DFT results

| Compound | Symmetry | Case | experiment | Method | Remark | Result |
|---|---|---|---|---|---|---|
| monoclinic Co1 Ge4 Ir3 | Pm, #6 | - | - | r²SCAN | - | mass per unit volume 12.80 g/cm^3; mean nearest-neighbour (NN) spacing 2.433 Å; length of lattice vector a 5.495 Å; lattice constant b 3.506 Å; cell parameter along the c axis 6.234 Å; ∠(a, c) of the conventional cell 90.06 degrees |
| orthorhombic Cu5 Pd3 | Cmmm, #65 | [001] axis strained uniaxially by +0.8% | - | MEAM (force field) | without LO-TO splitting | top zone-centre optical mode 206 1/cm |
| tetragonal Sn1 Ti3 | I4/mmm, #139 | - | Sn1 Ti3 (P63/mmc): density = 6 g/cm³ | r²SCAN | - | mass per unit volume 6.069 g/cm^3; mean nearest-neighbour (NN) spacing 2.857 Å; length of lattice vector a 4.040 Å; cell parameter along the c axis 8.793 Å; average nearest-neighbor distance at the 12-coordinate Sn site 2.943 Å |
| cubic Ag1 Na1 Te1 | F-43m, #216 | - | - | AM05 | - | c44 12.88 GPa; Poisson's ratio (Voigt–Reuss–Hill average) 0.332; polycrystalline longitudinal elastic wave velocity v_l 2.983 km s⁻¹; polycrystalline shear wave velocity 1.497 km s⁻¹; θ_D from elastic constants 167.2 K |
| L12 FeCu3 | - | - | - | r²SCAN+SOC | not the ground state | DOS within ~0.2 eV of E_F 1.118 states/eV per atom; max. atomic spin moment m_s 3.002 μ_B; highest atom-resolved orbital moment m_L in absolute value 0.070 μ_B |
| Cu3InSnSe2 | R-3m | - | - | PET-OMat-S (machine-learned potential) | - | c44 14.91 GPa; Poisson's ratio (Voigt–Reuss–Hill average) 0.336; polycrystalline longitudinal elastic wave velocity v_l 3.116 km s⁻¹; polycrystalline shear wave velocity 1.548 km s⁻¹; θ_D from elastic constants 191.8 K |
| hexagonal Hf1 Zr2 | P6/mmm, #191 | (0001)-plane biaxial strain: -0.5% | - | r²SCAN | - | length of lattice vector a 4.984 Å; cell parameter along the c axis 3.133 Å; mass per unit volume 8.894 g/cm^3; mean nearest-neighbour (NN) spacing 2.963 Å; smallest first-neighbour distance of zirconium 2.877 Å; longest Zr–neighbour distance in the first coordination sphere 3.276 Å |
| trigonal Cl2 Sr2 Te1 | P-3m1, #164 | - | - | WC | - | heat of formation -2.23 eV/atom |
| rhombohedral lithium hydride | R3m, #160 | - | - | HSE06 | - | theoretical electronic band gap 4.29 eV |
| monoclinic Cu2 Ge1 Hg1 S3 Te1 | Cm, #8 | - | - | PET-OMat-S (machine-learned potential) | - | heat of formation -0.23 eV/atom |
| cubic Ag1 Ni4 Sn1 | F-43m, #216 | - | - | MACE-MPA-0 (machine-learned potential) | - | mean atomic volume 13.5 A^3/atom |
| rock salt magnesium selenide | - | -4.5% uniaxial deformation along [111], cell otherwise fixed | unstrained MgSe (rock salt, Fm-3m): refractive index = 2.44 (at 589 nm); unstrained MgSe (rock-salt, Fm-3m): electronic permittivity = 5.95 | r²SCAN | - | lowest zone-center optical phonon frequency (negative if imaginary) 206.6 1/cm; ⟨ε_∞⟩ 5.774; static refractive index n(0) averaged over directions 2.403; optical anisotropy Δn (n_e − n_o) -0.016 |